DFT results

crystal; space group; system; functional; remark; result
Na4SiGeSO5; Cm; -; PBE; -; "density 2.663 g/cm³; mean distance to the nearest neighbour 1.930 Å; lattice constant a 6.419 Å; lattice constant b 10.63 Å; lattice constant c 5.582 Å; β of the conventional cell 94.11 °"
ordered AlP0.2As0.8(100) surface; I-4; film thickness 17.8 Å; r2SCAN; doubtful: it includes the strain energy of another functional's geometry; surface energy 1.61 J/m2
NbTiGe2Si2; C2; -; revPBE; -; density of states within about 0.2 eV of the Fermi level 0.280 states/eV per atom
IrO2; P42/mnm; -; LDA; -; density of states within about 0.4 eV of the Fermi level 0.489 states/eV per atom
CuCo; P-3m1; -; PBE; -; net moment 0.82 μB/atom
Al3PSb2; I-4m2; Se_{P} defect, substitution level 1/5; SCAN; doubtful: it includes the strain energy of another functional's geometry; substitution energy 0.56 eV
SnGeSi4O12; C2; -; PBEsol; doubtful: it includes the strain energy of another functional's geometry; energy of formation -2.41 eV/atom
ordered CuIn0.5Al0.5O2; R-3m; Cd_{In} defect, substitution level 1/4; AM05; doubtful: it includes the strain energy of another functional's geometry; substitution energy 1.77 eV